- PdHBr₆ [C2/m]: r2SCAN+D3(BJ) first-shell ⟨d⟩ at the Br site 2.211 angstrom
- GaNBr [C2/m]: rVV10 first-shell ⟨d⟩ at the Br site 2.877 angstrom